Calculated properties

W3MoC4 in P-6m2 by hybrid DFT (HSE06) => computed E_gap 0.00 eV
ScSiTe3 in P-31m by HSE06+D3(BJ) => volume 28.3 Å³/atom
Ti4GaN2S in P-6m2 by MACE-MPA-0 (machine-learned potential) => formation energy per atom -1.43 eV atom⁻¹
Ba2AgAuO4 in C2/m by DFT (PBEsol) (remark: without LO-TO splitting) => top zone-centre optical mode 578 1/cm
CdS in P63mc, at 1.5 GPa by DFT (r2SCAN) => computed E_gap 1.61 eV; vs lab value: CdS (β, zincblende, F-43m) at ambient pressure: band gap = 2.5 eV
KLa2FeO6 in R-3 by PBEsol+SOC => total magnetic moment per atom 0.30 μB/atom
Sr4TeSe3 in R-3m, in the Ba4TeSe3 lattice by DFT (r2SCAN) => static dielectric constant ε0 17.4
Mo2Co in I4/mcm by PET-OMat-S (machine-learned potential) => lowest zone-center optical phonon frequency (negative if imaginary) 151.7 1/cm